First-principles data

orthorhombic AgPdRhO<sub>4</sub> in #74 by DFT (r2SCAN) -> m<sub>e</sub>* 0.70 m0